Computed values

1. Ir₃Pd₅ [Cmmm]: vdW-DF2 density of states within about 0.2 eV of the Fermi level 1.589 states/eV per atom, energy relative to the P4/mmm structure -4.08 meV/atom
2. CoNi₂Si₄ [R3̄m]: r²SCAN density of states within about 0.2 eV of the Fermi level 0.371 states/eV per atom